Calculated properties

Calculations on Sn<sub>2</sub>Co<sub>3</sub>Mn<sub>3</sub> (Amm2) with PBEsol yield a density of states N(E) averaged over approximately E<sub>F</sub> ± 0.2 eV of 1.116 states/eV per atom, a spin polarization near E<sub>F</sub> of -36.71 % and a maximum site-projected spin moment of 2.454 Bohr magnetons.
Calculations on Sn<sub>2</sub>MoS<sub>3</sub>Se<sub>3</sub> (Cm) with r2SCAN+rVV10 yield a calculated smallest direct gap of 0.164 eV.
As measured, InP (F-43m) has a band gap of 1.35 eV (300 K). Calculations on zinc blende InP (F-43m) with GW (G0W0@PBEsol) yield a calculated smallest direct gap of 1.179 eV.
Calculations on AlGa<sub>3</sub>P<sub>3</sub>Sb (Pmm2) with HSEsol yield a calculated smallest direct gap of 1.424 eV.